Simulation summary

single water molecule incorporated molecularly or as two hydroxyl groups in amorphous InGaZnO4 with a low density of 5.24 g cm⁻³, charge 0, as two hydroxyls, with O bonded to Zn at 2.04 Å, In at 2.15 Å, In at 2.61 Å, and O bonded to Zn at 1.90 Å, Zn at 2.00 Å
functional: r²SCAN
remark: a learned potential made the glass
highest harmonic LVM wavenumber of the defect in a rigid host: 3773 cm^-1
avg. Bader charge per atom of that O: -1.25 e